Computed values

Hg5Te4S (space group P3m1, No. 156)
functional: r2SCAN+rVV10
mass per unit volume: 7.81 g/cm^3
E_hull (compound itself excluded from the hull): 41 meV atom⁻¹
cohesive energy (E_coh): 1.82 eV/atom
N(EF): 0.03 per eV per atom

Dy6Ni2Pb (space group Immm, No. 71)
functional: r²SCAN
mass per unit volume: 9.41 g/cm^3
N(EF): 0.83 per eV per atom

MgHgTe2 (space group I-42d, No. 122)
functional: r²SCAN
mass per unit volume: 5.75 g/cm^3
E_hull (compound itself excluded from the hull): 14 meV atom⁻¹
cohesive energy (E_coh): 2.29 eV/atom

MgTeO4 (space group P21/c, No. 14)
functional: r2SCAN+rVV10
mass per unit volume: 5.41 g/cm^3
E_hull (compound itself excluded from the hull): -54 meV atom⁻¹
cohesive energy (E_coh): 4.46 eV/atom

LaNi4Rh (space group Cmmm)
functional: r²SCAN
mass per unit volume: 8.99 g/cm^3
E_hull (compound itself excluded from the hull): 6 meV atom⁻¹
cohesive energy (E_coh): 4.96 eV/atom
N(EF): 0.77 per eV per atom

MgAl2SiN4 (space group I-42m)
functional: r²SCAN
mass per unit volume: 3.22 g/cm^3
E_hull (compound itself excluded from the hull): 42 meV atom⁻¹
cohesive energy (E_coh): 5.55 eV/atom

Ca4PdAu (space group Pmn21)
functional: r²SCAN
mass per unit volume: 4.61 g/cm^3
E_hull (compound itself excluded from the hull): 20 meV atom⁻¹
cohesive energy (E_coh): 3.22 eV/atom
N(EF): 0.66 per eV per atom

Mn2CrSbO6 (space group P21/c, No. 14)
functional: r2SCAN+U
mass per unit volume: 5.92 g/cm^3
E_hull (compound itself excluded from the hull): 31 meV atom⁻¹

Li2Cr(CO3)(PO4) (space group P21, No. 4)
functional: r2SCAN+U
mass per unit volume: 2.86 g/cm^3
E_hull (compound itself excluded from the hull): 27 meV atom⁻¹

CaCu2S2 (space group P-3m1)
functional: r²SCAN
mass per unit volume: 4.50 g/cm^3
E_hull (compound itself excluded from the hull): 17 meV atom⁻¹
cohesive energy (E_coh): 4.25 eV/atom

ThHfN2 (space group R-3m, No. 166)
functional: r²SCAN
mass per unit volume: 12.95 g/cm^3
E_hull (compound itself excluded from the hull): 22 meV atom⁻¹
cohesive energy (E_coh): 7.27 eV/atom
N(EF): 0.26 per eV per atom

RaCr2O6 (space group Cmcm, No. 63)
functional: r2SCAN+U
mass per unit volume: 5.25 g/cm^3
E_hull (compound itself excluded from the hull): 84 meV atom⁻¹